[ωB97X-D3(BJ)] gaseous SnH3(SMe)⁺, doublet, cation of: trihydrido(methanethiolato)tin: zero-point energy = 1.602 eV
[ωB97X-D3(BJ)] gaseous SiI4⁻, doublet, anion of: silicon tetraiodide: zero-point energy = 0.087 eV, lowest harmonic wavenumber ν̃_min = 33 cm^-1, largest harmonic wavenumber = 364 cm^-1
[ωB97X-D3(BJ)] gaseous MoO2(Me-amd)⁺, singlet, cation of: (N,N'-dimethylacetamidinato)dioxomolybdenum: zero-point energy = 3.803 eV
[ωB97X-D3(BJ)] gaseous Hf(OMe)4⁻, doublet, anion of: tetramethoxohafnium (remark: the ion is at best metastable): zero-point energy = 4.450 eV
[ωB97X-D3(BJ)] gaseous RuH⁺, quintet, cation of: ruthenium monohydride (remark: a ground state's spin is unsure): zero-point energy = 0.119 eV, harmonic vibrational wavenumber = 1923 cm^-1
[ωB97X-D3(BJ)] gaseous SnEtCl2⁻, singlet, anion of: dichloro(ethyl)tin: zero-point energy = 1.807 eV
[ωB97X-D3(BJ)] gaseous Pt(CO), name: carbonylplatinum: zero-point energy = 0.219 eV
[ωB97X-D3(BJ)] gaseous HfCl2(NH2)2, name: diamidodichlorohafnium: zero-point energy = 1.405 eV
[ωB97X-D3(BJ)] gaseous TeEt2⁺, doublet, cation of: diethyltellurium: zero-point energy = 3.591 eV
[ωB97X-D3(BJ)] gaseous As(OEt)3, name: triethoxyarsine: zero-point energy = 5.809 eV
[ωB97X-D3(BJ)] gaseous SiFCl2Br⁺, doublet, cation of: bromodichlorofluorosilane: zero-point energy = 0.216 eV, lowest harmonic wavenumber ν̃_min = 114 cm^-1, largest harmonic wavenumber = 1024 cm^-1
[ωB97X-D3(BJ)] gaseous Ru(CO)4(SMe2)⁻, doublet, in loosely held pieces, anion of: tetracarbonyl(dimethyl sulfide)ruthenium: zero-point energy = 2.949 eV
[ωB97X-D3(BJ)] gaseous WHCl5, name: pentachlorohydridotungsten: zero-point energy = 0.431 eV, lowest harmonic wavenumber ν̃_min = 24 cm^-1, largest harmonic wavenumber = 2201 cm^-1
[ωB97X-D3(BJ)] gaseous Zr(CH2Ph)Cl3, name: (benzyl)trichlorozirconium: zero-point energy = 3.336 eV
[ωB97X-D3(BJ)] gaseous CuCp(NMe3)⁻, doublet, in loosely held pieces, anion of: (cyclopentadienyl)(trimethylamine)copper (remark: the ion is at best metastable): zero-point energy = 5.524 eV
[ωB97X-D3(BJ)] gaseous GaMeEt⁺, singlet, cation of: ethyl(methyl)gallium: zero-point energy = 2.766 eV
[ωB97X-D3(BJ)] gaseous CoHF2⁻, quartet, anion of: difluorohydridocobalt: zero-point energy = 0.209 eV
[ωB97X-D3(BJ)] gaseous SiMe2Br2⁻, doublet, anion of: dibromodimethylsilane: zero-point energy = 2.053 eV
[ωB97X-D3(BJ)] gaseous MgH(iPr)⁺, doublet, cation of: hydrido(isopropyl)magnesium: zero-point energy = 2.591 eV
[ωB97X-D3(BJ)] gaseous GaMe(NH3), name: ammine(methyl)gallium: zero-point energy = 1.940 eV
[ωB97X-D3(BJ)] gaseous Cu(acac)(NH3)⁺, doublet, cation of: (acetylacetonato)(ammine)copper: zero-point energy = 4.164 eV
[ωB97X-D3(BJ)] gaseous ZrF4(AsH3)⁻, doublet, anion of: (arsine)tetrafluorozirconium: zero-point energy = 0.811 eV
[ωB97X-D3(BJ)] gaseous CBrI2, name: bromodiiodomethyl radical: zero-point energy = 0.139 eV
[ωB97X-D3(BJ)] gaseous Si(NMe2)2(NEtMe), name: bis(dimethylamido)(ethylmethylamido)silicon: zero-point energy = 7.575 eV